DFT results

According to r2SCAN, Heusler AlPt2Sc has a ΔHf of -1.19 eV/atom.